{"compound": "CaPtLi2", "space_group": "P4/mmm", "method": "DFT-PBEsol", "remark": "doubtful", "avg. Fermi velocity vF [10⁵ m/s]": 5.059}
{"compound": "Y2PdAg", "space_group": "P4/mmm, no. 123", "system": "(110)-plane biaxial strain: +2%", "method": "DFT (LDA)", "remark": "doubtful", "avg. Fermi velocity vF [10⁵ m/s]": 4.615, "energy relative to the unstrained structure [meV atom⁻¹]": 6.605}
{"compound": "CuAgZnIn", "space_group": "F-43m, no. 216", "method": "DFT-PBEsol", "remark": "doubtful", "avg. Fermi velocity vF [10⁵ m/s]": 14.97}
{"compound": "Ir2ZnSi", "space_group": "P4/mmm, no. 123", "method": "r²SCAN+SOC", "remark": "doubtful", "avg. Fermi velocity vF [10⁵ m/s]": 6.064}
{"compound": "Zr2AgAl", "space_group": "P4/mmm, no. 123", "system": "+1.5% [110] uniaxial strain, lateral dimensions fixed", "method": "DFT-HSE06", "avg. Fermi velocity vF [10⁵ m/s]": 4.114, "energy relative to the unstrained structure [meV atom⁻¹]": 2.156, "axial stress under uniaxial loading (tensile positive) [GPa]": 2.358}
{"compound": "LaZrPd2", "space_group": "P4/mmm, no. 123", "method": "DFT-PBEsol", "remark": "doubtful", "avg. Fermi velocity vF [10⁵ m/s]": 3.585}
{"compound": "MgTi2Zr", "space_group": "P4mm, no. 99", "method": "sX-LDA", "remark": "doubtful", "avg. Fermi velocity vF [10⁵ m/s]": 2.805}
{"compound": "AgCuIn2", "space_group": "Amm2", "method": "optB88-vdW", "remark": "doubtful", "avg. Fermi velocity vF [10⁵ m/s]": 11.29}
{"compound": "Ti2MoNi", "space_group": "P4/mmm, no. 123", "method": "DFT-r2SCAN", "remark": "doubtful", "avg. Fermi velocity vF [10⁵ m/s]": 3.043}
{"compound": "MgScCuPt", "space_group": "P4mm, no. 99", "method": "DFT-PBEsol", "remark": "doubtful", "avg. Fermi velocity vF [10⁵ m/s]": 5.547}
{"compound": "MoPt2", "space_group": "I4/mmm, no. 139", "method": "rev-vdW-DF2", "avg. Fermi velocity vF [10⁵ m/s]": 2.271}
{"compound": "Lu2TeS", "space_group": "R3m", "method": "WC", "avg. Fermi velocity vF [10⁵ m/s]": 3.383}
{"compound": "Hf2MnRh", "space_group": "P4/mmm", "system": "+1.6% uniaxial strain along [110]", "method": "DFT-PBEsol", "remark": "doubtful", "avg. Fermi velocity vF [10⁵ m/s]": 3.829}
{"compound": "Ca3Mg", "space_group": "Pm-3m, no. 221", "method": "DFT-r2SCAN", "remark": "doubtful", "avg. Fermi velocity vF [10⁵ m/s]": 3.722}
{"compound": "CaIn3", "space_group": "Pm-3m, no. 221", "method": "MS1", "remark": "doubtful", "avg. Fermi velocity vF [10⁵ m/s]": 10.02}
{"compound": "W3Ti", "space_group": "Fm-3m", "system": "on the lattice of W3Mo", "method": "DFT-r2SCAN", "avg. Fermi velocity vF [10⁵ m/s]": 5.836, "direction-averaged Drude plasma frequency [eV]": 7.430, "directionally averaged resistivity–mean free path product [10⁻¹⁶ Ω m²]": 6.359}
{"compound": "Pt2MgGa", "space_group": "P4/mmm", "system": "on the lattice of Pt2AgGa", "method": "DFT-r2SCAN", "remark": "doubtful", "avg. Fermi velocity vF [10⁵ m/s]": 9.239}
{"compound": "AlGa", "space_group": "P-6m2", "method": "v2-sregTM", "remark": "doubtful", "avg. Fermi velocity vF [10⁵ m/s]": 15.07}
{"compound": "Zr2NbAu", "space_group": "P4/mmm", "method": "DFT (LDA)", "remark": "doubtful", "avg. Fermi velocity vF [10⁵ m/s]": 3.601}
{"compound": "YGaGe2", "space_group": "P4/mmm, no. 123", "method": "r²SCAN+rVV10", "remark": "doubtful", "avg. Fermi velocity vF [10⁵ m/s]": 8.453}
{"compound": "MoAu", "space_group": "Pmmn", "system": "on the lattice of TaAu", "method": "rSCAN", "remark": "doubtful", "avg. Fermi velocity vF [10⁵ m/s]": 3.738}
{"compound": "SrMgAuGa", "space_group": "R3m", "method": "rVV10", "remark": "doubtful", "avg. Fermi velocity vF [10⁵ m/s]": 4.361}
{"compound": "AuInAg2", "space_group": "P4/mmm, no. 123", "method": "N12", "remark": "doubtful", "avg. Fermi velocity vF [10⁵ m/s]": 9.932}
{"compound": "MgNbCo2", "space_group": "P4/mmm", "system": "on the lattice of MgNbPt2", "method": "DFT-HSE06", "remark": "doubtful", "avg. Fermi velocity vF [10⁵ m/s]": 5.717}
{"compound": "HfTi2Ga", "space_group": "P4/mmm, no. 123", "method": "DFT-PBEsol", "remark": "doubtful", "avg. Fermi velocity vF [10⁵ m/s]": 2.307}
{"compound": "TaHfMoRh", "space_group": "P4mm, no. 99", "system": "lattice fixed to that of TaNbMoRh", "method": "vdW-DF3-opt2", "remark": "doubtful", "avg. Fermi velocity vF [10⁵ m/s]": 3.195}
{"compound": "In2Te", "space_group": "P-3m1", "method": "DFT-PBEsol", "remark": "doubtful", "avg. Fermi velocity vF [10⁵ m/s]": 8.217}
{"compound": "Pt3Rh", "space_group": "Pm-3m, no. 221", "method": "DFT-r2SCAN", "remark": "doubtful", "avg. Fermi velocity vF [10⁵ m/s]": 3.190}
{"compound": "CaMgCu", "space_group": "I4mm", "method": "DFT-HSE06", "avg. Fermi velocity vF [10⁵ m/s]": 5.814, "VRH shear modulus G [GPa]": 22.83, "aggregate Young's modulus Y (VRH) [GPa]": 56.70, "c11 [GPa]": 66.05, "c12 [GPa]": 22.36, "c13 [GPa]": 24.74}
{"compound": "InSnSb", "space_group": "P3m1", "system": "-1.5% uniaxial strain along [0001]", "method": "DFT-r2SCAN", "remark": "doubtful", "avg. Fermi velocity vF [10⁵ m/s]": 8.485}
{"compound": "Ni2AuIn", "space_group": "P4/mmm, no. 123", "system": "lattice fixed to that of Pd2AuIn", "method": "DFT-r2SCAN", "remark": "doubtful", "avg. Fermi velocity vF [10⁵ m/s]": 2.535}
{"compound": "Zr3Mg", "space_group": "Pmmm, no. 47", "method": "optB86b-vdW", "remark": "doubtful", "avg. Fermi velocity vF [10⁵ m/s]": 2.386}